With HSE06 (partly with r²SCAN force constants) + T-matrix and Boltzmann transport, we obtain for Sc on C's site in 3C-SiC (space group F-43m) (charge +3, Sc relaxed off the site, like an interstitial beside a vacancy, no free-carrier scattering) (remark: the same calculation in r2SCAN missed its lab check on dopants that give free carriers; the defect's scattering is probably a little low; from a small supercell, whose images affect the defect strongly; rough, as an atom is too loosely held to be harmonic) a lattice thermal conductivity at 300 K (1e17 defects/cm³) of 526 W/(m K), a lattice thermal conductivity at 300 K (1e18 defects/cm³) of 496 W/(m K), a lattice thermal conductivity at 300 K (1e19 defects/cm³) of 358 W/(m K) and a lattice thermal conductivity at 300 K (1e20 defects/cm³) of 139 W/(m K).